{"formula": "Si(111) with an overlayer of Si3N4", "case": "N atom (bonded to 3 Si at 1.76 to 1.80 Å; 5.1 Å from the defect's centre; 2.9 Å into the amorphous Si3N4 from the other interface) at an N vacancy (charge 0; spin moment 1 μB; 4.2 Å into the amorphous Si3N4 from the interface) in a stack", "xc": "PBEsol ΔSCF on HSE06 geometries", "remark": "atoms' shifts narrowly missed their lab check; one small model of the interface; atoms move off their sites", "initial-state term of ΔEB(N 1s) relative to the same atom in the defect-free model [eV]": 2.32, "ΔEB^final(N 1s), screening term only, vs. the same atom without the defect [eV]": -0.05}
{"formula": "clean TiN(100) surface", "case": "surface N atom (bonded to 5 Ti, and to Si of the adsorbate; 0.3 Å above the adsorbate-free surface's top heavy atom) beside intact adsorbed Si(OEt)4, surface coverage 0.86 nm⁻²", "xc": "r²SCAN ΔSCF on r²SCAN+rVV10 geometries", "remark": "its lab check passed, but had no case like this", "initial-state contribution to the N 1s core-level shift relative to the substrate peak [eV]": -0.23}